Calculated properties

- gaseous La(OAc)3⁺, doublet, rearranged, cation of: tris(acetato)lanthanum: ωB97X-D3(BJ) smallest La–O separation 2.386 Å
- anatase (TiO2), substitutional Al impurity at the Ti site complexed with a substitutional N impurity at the O site, charge +1, spin 1/2, about Cs symmetry, nucleus: Ti with 6 O at 1.91 to 1.97 Å, 4.3 Å from the atom with the most spin, mean of 2 alike: HSE06 ⁴⁷Ti isotropic hyperfine coupling constant -0.90 MHz, ⁴⁷Ti anisotropic hyperfine coupling b (A∥ = a + 2b) -0.12 MHz, e²qQ/h of ⁴⁷Ti 11.0 MHz, EFG asymmetry parameter η 0.45, net spin within the atom's Voronoi cell 0.000 electrons
- the reaction RuH2(PF3)4* → RuH2(PF3)3* + PF3* on Ru(0001) precovered with 7.5 O per nm², 1.59 nm² cell: harmonic transition-state theory on optB88-vdW//rev-vdW-DF2 (remark: the same calculation in rev-vdW-DF2 missed its lab check on clean surfaces' barriers; an adsorbed state may be short-lived; it may split as it lands; an earlier saddle may be higher; may be too fast, as any rise to the separated fragments isn't counted; further bonds break past the saddle) log10 k_f(200 °C) in s⁻¹ 10.1, log10 k_f(300 °C) in s⁻¹ 10.5, log10 k_f(400 °C) in s⁻¹ 10.8
- 4H-SiC, C on the Si site complexed with a substitutional F impurity at the C site, 4H host, defect of charge -3 at the Si site having 4 C atoms between 1.89 and 1.90 Å away: r2SCAN (remark: such values missed their lab check) C 1s E_B(defective) − E_B(pristine) in the initial-state picture for an atom 1.4 Å from the defect centre 0.21 eV, C 1s E_B(defective) − E_B(pristine) in the initial-state picture for an atom 2.4 Å from the defect centre -3.08 eV, ΔE_B(C 1s) relative to the perfect crystal (initial state, mean of 2 atoms 2.5 Å from the defect centre) -3.04 eV, ΔE_B(Si 2p) relative to the perfect crystal (initial state, mean of 3 atoms 2.6 Å from the defect centre) -1.10 eV, Si 2p E_B(defective) − E_B(pristine) in the initial-state picture for an atom 3.0 Å from the defect centre -1.47 eV, ΔE_B(Si 2p) relative to the perfect crystal (initial state, mean of 3 atoms 3.1 Å from the defect centre) -1.52 eV
- amorphous In2O3, In atom (bonded to 6 O at 2.05 to 2.36 Å), defect-free, quenched sample 6: r2SCAN (remark: such values missed their lab check, which had only other elements; a learned potential made the glass) C_Q (e²qQ/h) of ¹¹⁵In 211 MHz, EFG asymmetry parameter η 0.38
- α-cristobalite SiO2(101) slab bearing 4.9 single silanols (≡Si-OH) per square nanometer of surface, band of the Si-O stretch of O bonded to Ru and Si (one mode per cell) at the reacting site after the step O-Ru(C5H5)* + H2O → O-Ru(OH)* + CpH (earlier: RuCp2 binds at O-H and loses Cp as CpH), in-plane cell area of 1.6 nm²: PBEsol (remark: the product may have lower forms) average bond length for the stretching mode 1.618 Å
- a-In–Ga–Zn–O with cation ratio In:Ga:Zn = 2:1:3, Zn atom (neighbours O at 1.93, 1.96, 2.00 and 2.01 Å; nearest metal Zn at 2.77 Å; 2.16 Å from the defect) at an O vacancy (charge +2; the missing O was bonded to 2 Ga and 2 Zn; nearest metals Ga at 2.1 Å, Zn at 2.2 Å, Zn at 2.4 Å, Ga at 2.4 Å and Zn at 3.2 Å): r²SCAN ΔSCF (remark: not checked against measurements; a learned potential made the glass; without the cell's charged background, about 0.2 eV higher per unit of positive charge) XPS chemical shift ΔE_b of the Zn 2p level relative to its mean in the defect-free film 0.15 eV
- α-Ge, substitutional S complexed with a vacancy, at the measured lattice, charge -2, C3v symmetry, atom: the defect's S, with 3 Ge as neighbours: HSE06 Einstein frequency along the stiffest axis (all other atoms fixed, 64-site supercell, single k-point) 249 cm^-1
- 4-atom Mn nucleus on a Ti(0001) substrate, unreacted adsorbed state: RPBE (remark: the same calculation in r2SCAN+rVV10 missed its lab check; rests on an intact structure that is metastable against reacting with the surface; the slab's magnetism may be an artefact; its magnetic state differs between methods) heaped or upright minus flat-lying energy difference 1.16 eV
- an extra P atom in amorphous TiB2, relaxed from the largest voids, mean over sites: r2SCAN (remark: a learned potential made the glass) Bader partial charge of phosphorus at rest, not at the saddle point -1.05 e, Bader atomic volume of P in the relaxed resting position 17.0 Å³, local magnetic moment of P in the relaxed position 0 Bohr magnetons, shortest interatomic distance from P after relaxation 1.94 Å
- SiH3 adsorbed on (112)-oriented, Si-terminated tetragonal MoSi2 after prior adsorption of 5.6 I atoms/nm², in-plane cell area 1.24 nm²: rev-vdW-DF2 (remark: the surface itself rearranges; the search may have missed a lower arrangement of the layer) net Bader charge of the adsorbate -0.32 e, adsorption-induced work function change -0.09 eV, highest-frequency harmonic mode of the adsorbate 2108 cm^-1
- β-Si3N4(0001) with 6.0 NH2/nm² and 6.0 NH/nm², band of the wag of NH2 bonded to Hf and Si (mixed with the twist of NH2 bonded to Hf and Si; the higher in wavenumber of 2 such; one mode per cell) at the reacting site after the step N-HfCl2(NH2)* + NH3 → N-HfCl(NH2)2* + HCl (earlier: HfCl4 binds at N-H and loses Cl as HCl, then NH3 replaces the grafted group's Cl with NH2, releasing HCl), in-plane cell area of 1.5 nm²: PBEsol (remark: not checked against measurements; the product may have lower forms) infrared intensity I_⊥ (per cell, field perpendicular to the surface plane) 20 km/mol
- amorphous In-Ga mixed oxide with a molar In-to-Ga ratio of 1:1, O atom (bonded to 1 In and 2 Ga at 1.84 to 2.19 Å), sample 8, generated by quenching, no defect introduced: r2SCAN (remark: such values missed their lab check; a learned potential made the glass) nuclear quadrupole coupling constant C_Q of ¹⁷O 3.46 MHz, EFG asymmetry parameter η 0.41
- initially bare amorphous HfO2, then modified (added HF: 10.0 per nm²), recoil ejection of HF from the surface, kick along the outward normal to the group HF as a whole, which has 1 F-Hf bond to the surface and whose F lies 1.84 Å below the highest atom, 1.19 nm² cell at 0 K, one trajectory after a recoil of 1.57 eV: r²SCAN molecular dynamics (remark: may be off, as the trajectory didn't conserve energy well; a learned potential made the glass) outward normal displacement Δz of HF at 13.3 fs 0.500 Å, outward normal displacement Δz of HF at 28.3 fs 1.01 Å, outward normal displacement Δz of HF at 44.8 fs 1.50 Å, outward normal displacement Δz of HF at 65.8 fs 2.01 Å, outward normal displacement Δz of HF at 92.8 fs 2.52 Å, outward normal displacement Δz of HF at 125.8 fs 3.00 Å
- cubic Y2O3 (Ia-3), substitutional Sc impurity at the Y site, Y site type: 6 × O at mean 2.28 Å, spin polarization 0 μB at q = 0 and 1 μB at q = -1: DD-r²SCAN + one-dimensional multiphonon theory with HSE06 coupling (remark: from an extrapolated curve; such values missed their lab check badly, and real capture can be far faster) direct MPE electron capture cross section at 300 K (initial charge 0) 3.9e-15 cm²
- amorphous Ga-Zn oxide (Ga:Zn = 1:5), H atom (neighbours Zn at 1.69 Å (which has 3 O), Ga at 1.78 Å (4 O), Zn at 2.24 Å (4 O); nearest O at 2.51 and 2.60 Å) at interstitial H (charge -1; as H on metal; nearest metals Zn at 1.7 Å, Ga at 1.8 Å, Zn at 2.2 Å, Zn at 3.0 Å and Zn at 3.1 Å): HSE06 on r²SCAN geometries (remark: such values missed their lab check, which had only other elements; a learned potential made the glass; usually not the lowest form at this charge) ²H quadrupole coupling C_Q (eQV_zz/h) 0.061 MHz, EFG asymmetry parameter η 0.39
- the reaction Ir(acac)(CO)2* → Ir(acac)(CO)* + CO* on Ir(111) precovered with 5.0 C2H5 per nm², 1.61 nm² cell, acac: acetylacetonate: rev-vdW-DF2 r(Ir···C) of the scissile bond in the transition structure 2.72 Å, imaginary frequency of the transition state (magnitude, rigid slab) 161 cm^-1, net Bader charge of the adsorbate at the transition state -0.35 e, zero-point energy contribution to the forward activation barrier -0.02 eV
- amorphous In-Zn mixed oxide with a molar In-to-Zn ratio of 1:1, O atom (bonded to 4 In; 3.22 Å from the defect) at an O vacancy with one H 3.4 Å away (charge -1; as H on metal; the missing O was bonded to 3 In and 1 Zn; the metals nearest to the vacant site are Zn at 1.6 Å, In at 1.9 Å, In at 1.9 Å, In at 2.8 Å and In at 3.4 Å): HSE06 on r²SCAN geometries (remark: such values missed their lab check; a learned potential made the glass; it may ionize in a larger cell; metals trap two of the electrons, and in HSE06 such forms are almost never as stable as charge +1) nuclear quadrupole coupling constant C_Q of ¹⁷O 1.01 MHz
- amorphous InGaZnO4 with a low mass density of 5.53 g cm⁻³, O atom (bonded to 3 In and 1 Zn; 2.70 Å from the defect) at an O vacancy with one H 2.5 Å away (charge -1; as H on metal; the missing O was bonded to 4 In; the metals nearest to the vacant site are In at 1.9 Å, In at 2.0 Å, In at 2.5 Å, In at 2.7 Å and Ga at 3.6 Å): HSE06 on r²SCAN geometries (remark: such values missed their lab check; a learned potential made the glass; metals trap two of the electrons, and in HSE06 such forms are almost never as stable as charge +1; includes a lasting rearrangement of the glass) nuclear quadrupole coupling constant C_Q of ¹⁷O 0.76 MHz
- AlN(10-10) with one NH2 on each surface Al atom and one H on each surface N atom, surface N atom (bonded to 2 H and Al, and to Hf of the adsorbate; donating 2 H bonds to N; 0.1 Å above the adsorbate-free surface's top heavy atom) beside intact adsorbed Hf(NMe2)4, adsorbate coverage of 1.08 per nm²: HSE06 ΔSCF on r²SCAN+rVV10 geometries (remark: its lab check passed, but had no case like this) N 1s BE (vs. E_vac of the adsorbate-free surface, one-point calibration to experiment) 401.98 eV, N 1s relative binding energy (substrate line set to zero) 1.04 eV
- thermal ALD of Mo on Mo(321) from MoO2(acac)2, then O3, then H2, doses: 10 Pa for 2 s then 100 Pa for 10 s then 100 Pa for 10 s, with 5 s purges, acac: acetylacetonate: a mean-field microkinetic model on rev-vdW-DF2 (worse than guessing on published processes) (remark: this model missed its lab check; every site acts as a step edge in the model; the precursor already loosens a ligand as it lands; the model has no sink for the precursor's carbon, so any that stays limits growth; saturation is unsure, as dense layers rebuild the surface; no growth of Mo, with solid MoO2 favoured; that may be false, as this functional puts deposition too far uphill) net Mo growth per cycle at 100 °C 0.00 atoms/nm², net Mo growth per cycle at 200 °C 0.00 atoms/nm², net Mo growth per cycle at 300 °C 0.00 atoms/nm², net Mo growth per cycle at 400 °C 0.00 atoms/nm²
- a-In–Ga–Zn–O with cation ratio In:Ga:Zn = 3:2:1, In atom (bonded to 6 O at 2.11 to 2.24 Å), sample 8, generated by quenching, no defect introduced: r2SCAN (remark: such values missed their lab check, which had only other elements; a learned potential made the glass) C_Q (e²qQ/h) of ¹¹⁵In -96 MHz, EFG asymmetry parameter η 0.45
- amorphous In-Zn oxide (In:Zn = 2:1), O vacancy holding one H (charge 0; as H on metal; the missing O was bonded to 2 In and 2 Zn; nearest metals Zn at 1.8 Å, Zn at 2.1 Å, In at 2.5 Å, In at 2.8 Å and In at 3.1 Å): r2SCAN (remark: not checked against measurements; a learned potential made the glass; it may ionize in a larger cell; this form is never the stable one in HSE06) In, Ga and H hyperfine-induced ESR width (SD of the full spectrum about its centre) 407.6 mT, overall ESR hyperfine broadening from In, Ga and H nuclei (standard deviation σ, single dominant nucleus excluded) 16.6 mT, spin participation ratio (as a fraction of a cell of about 170 atoms) 0.046
- single Al adatom on monolayer WSe2 under 3% of biaxial tension: r²SCAN+rVV10 (remark: this method missed its lab check on metal adatoms; may depend on the cell and k-mesh) energy of adsorption from the free atom (negative for stable adsorption) -1.313 eV